First-principles data

We ran r2SCAN on an O vacancy with added S near the interface of amorphous HfO2 on amorphous In2O3 (2.0 Å into the amorphous HfO2 from interface 1) (remark: one site in one model; shallow levels aren't counted; includes a wider rearrangement of the stack; a more oxidized form may be more stable) and found that its stable defect charge at EF − EV = 0, with EV that of a-In2O3 is 6 e.